| compound | case | method | remark | result |
|---|---|---|---|---|
| amorphous GeS2 | reaction Ge-S + H2 → Ge-H + H-S of one molecule with one Ge-S bond, at one 2.14 Å bond picked for a low product, with the attacked Ge bonded to 3 S, and the leaving S to 2 Ge at an angle of 104° to the bond | PBE0-D3(BJ) on r2SCAN+rVV10 geometries | not checked against measurements; a learned potential made the glass | initial-state energy (molecule next to the bond) referenced to the free gas and the bare glass -0.13 eV |
| InSb (F-43m) at a substitutional Ga doping level of 4.5×10²⁰ cm⁻³ (In-site dopant fraction x = 3.12%) | periodically arranged neutral impurities, cell dimensions from r2SCAN+rVV10 for the undoped crystal, no spin-orbit interaction | DFT (r2SCAN) | the same calculation in HSE06 missed its lab check | calculated Eg(doped) − Eg(undoped), taken between host-like band edges -0.041 eV |